Computed values

formula & space group & case & functional & net spin moment of the cell [μB] & largest spin moment on one atom [μB] \\
\hline
monoclinic Rb₂TeN₂ & C2/c & neutral Vac_Te center, 30 atoms per supercell & r²SCAN+rVV10 & 2 & 0.093 \\